First-principles data

## BaIn2Rh3 [P6/mmm]
DFT (r2SCAN) results
bulk elastic modulus: 105 GPa

## CsNaThF6 [R-3]
DFT (r2SCAN) results
bulk elastic modulus: 32 GPa

## Os4PrSi2 [P4_2/mnm]
DFT (PBE) results
bulk elastic modulus: 230 GPa

## Cs2O7PbTa2 [Imm2]
DFT (r2SCAN) results
bulk elastic modulus: 58 GPa

## BaPtPb3 [I4mm]
DFT (r2SCAN) results
bulk elastic modulus: 55 GPa

## AsBeTi [I4/mmm]
DFT (r2SCAN) results
bulk elastic modulus: 133 GPa

## As4CsGaSi3 [Cm]
DFT (r2SCAN) results
bulk elastic modulus: 35 GPa

## NSbTi3 [Cmcm]
DFT (r2SCAN) results
bulk elastic modulus: 152 GPa